First-principles data

Task: estimate the AM05 result for cuprous nitride (Cu3N) (space group Pm-3m, cubic) (uniaxial strain ε = -3.6% along [001]).
Answer: softest optical mode frequency at q = 0 (negative if unstable) 51.58 cm-1

Q: What does DFT (PBEsol) give for Ir3Co5 (space group Fmm2) (-2.4% biaxial strain in the (100) plane) (remark: doubtful)?
A: The magnetic moment is 0.93 μB per atom.

Task: estimate the DFT (PBE) result for Mg3Co5O8 (space group Pm, monoclinic) (remark: not the ground state; doubtful: it includes the strain energy of another functional's geometry).
Answer: E_f -1.43 eV per atom

Q: What does PET-OMat-S (machine-learned potential) give for TiAgPt2 (space group P4/mmm, tetragonal)?
A: The bulk elastic modulus is 174 GPa.

Task: estimate the MACE-MPA-0 (machine-learned potential) result for a nanosheet of GeBi2Te4 (both in-plane lattice constants changed by +0.8%).
Answer: softest optical mode frequency at q = 0 (negative if unstable) 25.43 cm-1

Q: What does PET-OMat-S (machine-learned potential) give for Ta4CN (space group P-3, trigonal)?
A: The volume is 13.7 Å³ per atom.

Task: estimate the DFT (PBE) result for Cd4S3Se (space group Pmm2) (-0.8% biaxial strain in the (001) plane) (remark: without LO-TO splitting).
Answer: highest Γ-point phonon frequency 274 cm-1

Q: What does optB88-vdW give for alpha-lead(IV) oxide (space group Pbcn, orthorhombic) (remark: doubtful: it relaxed to a cell whose proportions differ from the given one's by over 8%)?
A: The bulk elastic modulus is 81 GPa.
Experiment gives PbO2 (Pbcn) a bulk modulus of 141 GPa (II).